Simulation summary

[HSE06 hybrid DFT] (11-20) CsLaTe2 surface in R3m, 11.7 Å film: computed smallest direct gap = 2.188 eV